## Zn(0001) on a graphite-structured C(0001) substrate
r2SCAN+rVV10 results
spacing: 3.52 Å

## largely disordered NbRh/a-Al2O3 interface, with 4.5 O/nm² at the interface
r2SCAN with HSE06 band edges results
remark: a learned potential made the glass; doubtful
hole barrier: 3.864 eV

## ZnTe/Mg0.5Cd0.5Se heterojunction, strained to GaSb (110)
HSE06 with spin–orbit coupling results
electron barrier from the first layer into the second: -0.904 eV
hole barrier from the first layer into the second: 1.190 eV
computed first layer's gap: 1.953 eV
computed second layer's gap: 2.240 eV

## I-42d CuAlSe2(110) on F-43m ZnS(110)
HSE06 results
valence offset (film less substrate): 1.16 eV

## Sb(0001) on a Si-ended La2SiO5(010) substrate
r2SCAN+rVV10 results
remark: this method failed a lab check: a work of adhesion's change between two substrates
work of separation: 0.32 J/m²
work of adhesion (at most twice the metal's surface energy): 0.32 J/m²
contact angle: 86 degrees

## largely disordered MgPt on amorphous HfO2
r2SCAN with HSE06 band edges results
remark: a learned potential made the glass; doubtful
hole barrier: 4.009 eV

## zirconium impurity on the Ti site at the C49 TiSi2(021)/Si(110) interface, 0.6×10¹⁴ cm⁻²
r2SCAN results
remark: the contact is strongly strained; an idealized interface; this method failed its lab check
segregation energy (from the interior of C49-TiSi2): -0.64 eV

## cubic NdSe(100)/cubic Sc2O3(100) interface
r2SCAN+rVV10 results
shortest distance across: 2.25 Å
interface dipole: 1.24 eV